Calculated properties

| Formula | Symmetry | Case | Theory | Remark | Result |
|---|---|---|---|---|---|
| interstitial O near the interface of amorphous SiO2 on amorphous InGaZnO4 | - | 5.7 Å into the amorphous InGaZnO4 from interface 1, bonded to 1 In + 1 O + 1 Zn at charge +2, bonded to 2 Ga + 1 In + 1 Zn at charge -2 | DFT-HSE06 | one site in one model; a metastable level; the defect moves or rebonds away from this site; its depth differs with its charge; this method missed its lab check | (+1/0) charge transition level above the VBM of amorphous InGaZnO4 1.12 eV; depth of the (+1/0) defect level below the conduction band edge of amorphous InGaZnO4 1.50 eV; (+1/0) charge transition level above the VBM of amorphous SiO2 2.30 eV; depth of the (+1/0) defect level below the conduction band edge of amorphous SiO2 5.17 eV |
| P substituting for N at the 180° domain wall on (10-10) in wurtzite AlN | - | zigzag inversion domain boundary (IDB*), charge state q = 0, one defect per 185 Å² of wall, planar wall motion | r2SCAN on r2SCAN+rVV10 geometries | not checked against measurements | domain-wall step barrier through the defect, easier direction 5.939 eV; harder-direction activation barrier for a domain-wall step across the defect 5.998 eV; overall energy barrier for the domain wall to pass the defect, easier direction 6.092 eV; overall migration barrier of the domain wall past the defect in the harder direction 6.130 eV; Eb of the pristine domain wall (same wall area) 6.017 eV |
| α-cristobalite SiO2(101) with OSiMe3 and OH coverages of 2.4 and 2.4 nm⁻² | - | C atom (in CH2; bonded to 2 H, and to C and Si of the surface) of reacted CH2 (turned into C2H5 (with CH3 from the slab, on Si)), surface concentration Γ = 0.61 nm⁻² | r2SCAN ΔSCF on r2SCAN+rVV10 geometries | its lab check passed, but had no case like this; one of several forms of this termination; other products may be lower | C 1s core ionization energy (relative to the vacuum level of the surface with no adsorbate, calibrated using one experimental peak) 288.81 eV |
| InGaZnO4 | P2/m | Li on Zn's site next to N on O's site, with its cations ordered, on the O site with 2 Ga + 2 Zn neighbours at a mean 2.03 Å, net spin 0 μB at charge 0 and 1 μB at charge -1, in a metastable form at charge 0 | DD-r2SCAN + one-dimensional multiphonon theory with HSE06 coupling | one charge is never the lowest (negative U); a lower electronic state was found; other routes probably dominate; near or past the s-wave limit, so it only shows fast capture; such values missed their lab check badly, and real capture can be far faster | direct nonradiative multiphonon hole capture cross section at T = 300 K, initial charge state -1 7e-14 cm² |
| amorphous In-Zn oxide (In:Zn = 1:5) | - | O atom (bonded to 1 In and 3 Zn; 3.78 Å from the defect) at interstitial H (charge +1; as a hydroxyl; nearest metals Zn at 2.3 Å, Zn at 2.3 Å, Zn at 2.6 Å, Zn at 2.6 Å and Zn at 2.7 Å) | LAK on r2SCAN geometries | such values missed their lab check; a learned potential made the glass | ¹⁷O C_Q 1.86 MHz |
| wurtzite-type ZnO containing Ge at 4.17% of cation sites and charge-balancing cation vacancies at 4.17% of cation sites | - | zero pressure, single Zn44Ge2O48 SQS realization, lowest switching path found with all atoms free to move independently, 48 f.u. | r2SCAN+rVV10 | not checked against measurements | ferroelectric switching energy barrier 42.1 meV per formula unit |
| decomposition of surface-bound CH3CH2OH to surface-bound CH3CHOH and H on Ru(0001) with 2.9 coadsorbed PF3 per nm² | - | cell cross-section 1.02 nm^2 | optB88-vdW//rev-vdW-DF2 | the same calculation in rev-vdW-DF2 missed its lab check on clean surfaces' barriers; any barrier to entering the layer is left out | transition-state energy relative to the gas-phase reactant -0.30 eV |
| MoS2 | - | recoil event initiated on the molybdenum sublattice, 2H polytype, 6-fold S-coordinated, 150-atom supercell at 0 K, r2SCAN+rVV10 lattice constants, recoil along [-0.32 1 -0.68 -0.47], 16° from the nearest bond direction, impact parameter 0.7 Å to the S atom 2.3 Å ahead | r2SCAN molecular dynamics | not checked against measurements | minimum recoil energy to leave any persistent lattice defect 21.6 eV; threshold displacement energy for Frenkel pair formation (not necessarily involving the struck atom) 21.6 eV |
| Pt3Ti | Pm-3m | (111) surface plane, L1₂, 15.8 Å slab, relaxed 1×1 cell, cleaved between planes 2.26 Å apart, mixed Pt–Ti termination on both faces, Pt atom 2.30 Å below the top atom | DFT-r2SCAN | - | outward relaxation relative to the bulk-terminated position -0.02 angstrom; lateral atomic relaxation from the bulk-truncated position 0.01 angstrom; Bader charge -0.55 e; minimum Pt-Ti distance 2.689 angstrom |
| LuAlSi | Cmcm | (111) surface orientation, in-plane transport direction orthogonal to [1-10], no grain boundaries, purely diffuse surface scattering | r2SCAN + a Boltzmann size-effect model | not checked against measurements; its bulk resistivity comes from a calculation that missed its lab check | resistivity of a 5 nm wide square wire at 295 K 45.3 μΩ·cm; resistivity of a 10 nm wide square wire at 295 K 29.1 μΩ·cm; resistivity of a 20 nm wide square wire at 295 K 20.9 μΩ·cm |
| hydroxylated (-111) surface of monoclinic HfO2 (2.3 terminal OH/nm², 2.3 bridging OH/nm², 2.3 H2O/nm²) | - | N atom (in C8H26N4Zr; bonded to 2 C and Zr; one of 2 alike) of reacted Zr(NMe2)4 (turned into C8H26N4Zr (with H2 from the slab, on O)), surface concentration Γ = 0.76 nm⁻² | r2SCAN ΔSCF on r2SCAN+rVV10 geometries | its lab check passed, but had no case like this; other products may be lower | N 1s core ionization energy (relative to the vacuum level of the surface with no adsorbate, calibrated using one experimental peak) 403.47 eV |
| YAl3N4 | Cm | Cd(Y), alloy with an ordered atomic arrangement | DD-RSH-CAM | this method missed its lab check | (0/−) CTL above the VBM 1.43 eV; (0/−) CTL below the CBM 2.83 eV |